Calculated properties

| Formula | Space group | Theory | Interband contribution to ε2 at 0.5 eV | Interband contribution to ε2 at 0.75 eV | Interband contribution to ε2 at 1 eV | Interband contribution to ε2 at 1.25 eV | Interband contribution to ε2 at 1.5 eV | Interband contribution to ε2 at 2 eV |
|---|---|---|---|---|---|---|---|---|
| rhombohedral magnesium iridium germanide Mg2Ir3Ge | R-3m | DFT (r2SCAN) | 89 | 56 | 39 | 33 | 31 | 25 |
| cubic Ru-Zr-In compound Ru2ZrIn | Fm-3m | DFT (r2SCAN) | 66 | 12 | 15 | 12 | 16 | 26 |